formula, symmetry, case, theory, result
Ca1 Mn2 O5, No. 59, under uniaxial strain of +1% in the [001] direction, r2SCAN meta-GGA, longest distance from O to its first shell of neighbours 1.920 Å; mean transverse strain -0.163 %
Ca1 Cl6 Na1 Sb1, No. 149, -, DFT (PBEsol), volume 28 Å³/atom
C₁₈H₁₀Cl₂O₂S₂, No. 2, P = 0.5 GPa, HSE06+D3, longest distance from O to its first shell of neighbours 1.224 Å; change in volume -4.048 %
NbMo2Pt2Al4, C222, at 4 GPa, PET-OMAD-S (machine-learned potential), volume 15 Å³/atom